{"compound": "Sb_4 on clean Si(100)-p(2×2) with buckled dimers", "system": "most stable configuration found, no reaction with the surface", "method": "rev-vdW-DF2", "remark": "the same calculation in r2SCAN+rVV10 missed its lab check; the intact adatom is only metastable", "−E_form per atom of the adsorbed cluster, relative to isolated adatoms (positive = stable) [eV]": 0.60, "ΔE for detaching one adatom to infinite separation on the surface [eV]": 1.25}
{"compound": "CH3CHCH(a) → CH3CCH(a) + H(a) on RuAl(110)-Al/Ru", "method": "harmonic transition-state theory on RPBE//rev-vdW-DF2", "remark": "the saddle is mainly another motion than the bond's breaking", "log10(k_f/s⁻¹) at 200 °C": 7.5, "log10(k_f/s⁻¹) at 300 °C": 8.3, "log10(k_f/s⁻¹) at 400 °C": 8.9, "log10 of the reverse rate constant in s⁻¹ at 300 °C, per site at unit coverages": 2.4}
{"compound": "adsorbate-free GaN(10-10)", "system": "band of the antisymmetric Ga-N stretch of N bonded to three Ga and Mo (the 3rd highest in wavenumber of 3 such; one mode per cell) at the reacting site after the step MoO2Cl2 → MoO2Cl* + Cl*, supercell cross-section 1.0 nm²", "method": "rev-vdW-DF2", "remark": "the product may have lower forms", "harmonic normal-mode frequency [cm-1]": 478}
{"compound": "amorphous Ga-Zn oxide (Ga:Zn = 1:2)", "system": "O atom (bonded to 1 Ga and 3 Zn; 2.92 Å from the defect) at an O vacancy holding one H (charge -1; as H on metal; the missing O was bonded to 2 Ga and 1 Zn; nearest metals Zn at 1.8 Å, Ga at 1.9 Å, Ga at 2.1 Å, Zn at 2.7 Å and Ga at 3.4 Å)", "method": "r²SCAN", "remark": "such values missed their lab check; a learned potential made the glass; metals trap two of the electrons, and in HSE06 such forms are almost never as stable as charge +1", "electric quadrupole coupling constant C_Q of the O-17 nucleus [MHz]": -1.53, "asymmetry η_Q of the quadrupole coupling tensor": 0.66}
{"compound": "the aqueous oxidation of the Si-Si bond of SiH2(SiH3)-SiH3 (a cluster model of silicon) by HO2⁻", "system": "2 further explicit waters, etchant at 1 mol/L, multistep oxidation", "method": "LC-ωPBE-D3(BJ)/SMD//B3LYP-D4", "remark": "this method missed its lab check; the change with temperature is unreliable", "log10 of the Eyring rate constant per bond (s⁻¹) at 80 °C and 1 M etchant": -1.4}
{"compound": "selenium-doped GaAlAs2 (P-4m2) containing 3.4×10²⁰ cm⁻³ of substitutional Se_As (1.56% of that sublattice)", "system": "periodically doped ordered alloy, neutral impurities, r2SCAN cell parameters from before doping, excluding SOC", "method": "r²SCAN", "remark": "the same calculation in HSE06 missed its lab check", "calculated ΔE_g (undoped host, same electron density, jellium background) [eV]": -0.002}
{"compound": "a shorted capacitor of polar (Pca21) Hf0.5Zr0.5O2 (111) between Ru(0001) electrodes", "system": "6 cation planes thick, ordered alloy, hcp Ru strained to fit the film, abrupt single-domain model, polarization counted from cubic fluorite, with W in place of the metal of the electrode's first plane at its top interface, polarized toward the top interface", "method": "RPBE on r2SCAN+rVV10 geometries", "remark": "not checked against measurements; the film became distorted at an interface", "internal electric field along the film normal (positive along the polarization) [MV/cm]": -3.1}
{"compound": "alpha-Al2O3", "space_group": "R-3c", "system": "La on Al's site next to Mg on Al's site, charge 0, spin 1/2, about C1 symmetry, nucleus: Mg with 6 O at 1.89 to 2.27 Å, part of the defect, 2.27 Å from the atom with the most spin", "method": "PBEsol on HSE06 geometries", "remark": "the sign means little, as η is near 1", "²⁵Mg quadrupolar coupling constant C_Q [MHz]": 8.20}
{"compound": "aluminum nitride (AlN)", "system": "Ge–O complex (Ge_{Al}–O_{N}), charge -2, atom: Al with 1 O at 1.78 Å and 3 N at 1.88 Å, 1.8 Å from the defect", "method": "HSE06 ΔSCF on r2SCAN geometries", "remark": "such values missed their lab check, which had only other elements", "ΔE_B(Al 2p) relative to the perfect crystal [eV]": -0.40}
{"compound": "SiH(OH)2-SiH3 + HF2⁻ + NH4⁺ (aqueous Si–Si cleavage, Si cluster model)", "system": "extra explicit H2O: 3, etchant: 1 mol/L, preassociated, mechanism: associative", "method": "B3LYP-D4/C-PCM", "remark": "this method missed its lab check", "rise in G at 25 °C evaluated between the same two points as the ωB97M-V barrier [kJ/mol]": 74.1}
{"compound": "α-cristobalite SiO2(101) with 4.9 single silanols per nm²", "system": "etch step (*O)SiCl3 + HF(g) → *OH + SiCl3F(g) (HF breaking the last Si-O back bond; once the site has reacted with 2 HCl), 1.63 nm² cell", "method": "HSE06-D3(BJ)//r2SCAN+rVV10 with a ωB97M-V cluster correction", "remark": "not checked against measurements", "E_ads of the reactant (negative if bound) [eV]": -0.61, "reaction energy from separated reactants to separated products [eV]": 0.08, "final-state energy relative to the separated reactants (products still adsorbed) [eV]": -0.25, "desorption energy of the gas-phase product [eV]": 0.33}
{"compound": "gaseous SbH2(NiPr2)", "system": "name: (diisopropylamido)dihydridoantimony", "method": "PBE0-D3(BJ)//ωB97X-D3(BJ)", "remark": "not checked against measurements", "vertical ionization energy [eV]": 7.54}
{"compound": "non-crystalline Zr2Al2O7", "system": "reaction Zr-O + HBr → Zr-Br + H-O of one molecule with one Zr-O bond, a single bond of length 2.15 Å selected for low TS energy, target Zr bound to 7 O, departing O bound to 2 Al plus 1 Zr at 103° and 129° from the bond", "method": "r2SCAN+rVV10", "remark": "a learned potential made the glass; other bonds change too; the molecule splits at another bond first; the attacked bond doesn't fully break", "ΔE_ZPE for the reaction (starting from the free gas and the empty glass) [eV]": 0.18}
{"compound": "beta-Ga2O3", "space_group": "C2/m", "system": "Ca on Ga's site next to a vacancy of Ga, on the Ga site with 4 O neighbours at a mean 1.84 Å and the Ga site with 6 O neighbours at a mean 2.00 Å, net spin 2 μB at charge +2 and 1 μB at charge +1, in a metastable form at charge +2 and +1", "method": "r²SCAN", "remark": "one charge is never the lowest (negative U); the same atoms are lower as another defect; may be a broken-symmetry spin state; one charge would lose its carrier to a band; the host also self-traps holes; from an extrapolated curve; such barriers missed their lab check, and real ones can be far lower", "non-radiative hole-capture barrier by Marcus theory, starting from charge state +1 [eV]": 0.35}
{"compound": "amorphous In-Ga-Zn oxide (In:Ga:Zn = 1:3:6)", "system": "O atom (bonded to 1 Ga and 3 Zn; 2.74 Å from the defect) at an O vacancy with one H 2.9 Å away (charge -1; as H on metal; the missing O was bonded to 1 Ga and 2 Zn; the metals nearest to the vacant site are Ga at 1.5 Å, Zn at 1.7 Å, Zn at 1.8 Å, Zn at 2.7 Å and Ga at 3.3 Å)", "method": "LAK on r2SCAN geometries", "remark": "such values missed their lab check; a learned potential made the glass; metals trap two of the electrons, and in HSE06 such forms are almost never as stable as charge +1", "electric quadrupole coupling constant C_Q of the O-17 nucleus [MHz]": 2.13}
{"compound": "3.0×10²¹ cm⁻³ Se-doped SiC (polytype 4H, P63mc, Si-site dopant fraction 6.25%)", "system": "neutral dopants periodically arranged on quasi-cubic sites (4 C neighbors, C_s symmetry), undoped lattice constants from r2SCAN, SOC omitted", "method": "TASK on r2SCAN geometries", "remark": "not checked against measurements; another form is close in energy, and other methods may prefer it; one dopant per cell can't show mixed charge states", "number of itinerant carriers in the host bands per dopant": 0.00}